GGA-PBEsol predicts that trigonal Ba3SrIr2O9 (P-3m1, trigonal) (remark: doubtful: the cell and its end members may not have kept one structure) has an energy of mixing from Ba4Ir2O9 and Sr4Ir2O9 in the P-3m1 structure of 13.63 meV/atom.